Computed values

According to r2SCAN meta-GGA, Sc3BS6 (Cmc21) has a ⟨q_Bader⟩(Sc) of 1.87 e, a ⟨q_Bader⟩(B) of 1.61 e and a ⟨q_Bader⟩(S) of -1.20 e.

According to r2SCAN meta-GGA, RhZn2Ge (P63/mmc) has a ⟨q_Bader⟩(Rh) of -0.93 e, a ⟨q_Bader⟩(Zn) of 0.37 e and a ⟨q_Bader⟩(Ge) of 0.18 e.

According to r2SCAN+rVV10, BaSrPI (R3m) has a ⟨q_Bader⟩(Ba) of 1.34 e, a ⟨q_Bader⟩(Sr) of 1.46 e, a ⟨q_Bader⟩(P) of -1.97 e and a ⟨q_Bader⟩(I) of -0.84 e.

According to r2SCAN meta-GGA, Li4RhPdTl2 (P-4m2) has a ⟨q_Bader⟩(Li) of 0.86 e, a ⟨q_Bader⟩(Rh) of -1.15 e, a ⟨q_Bader⟩(Pd) of -1.06 e and a ⟨q_Bader⟩(Tl) of -0.61 e.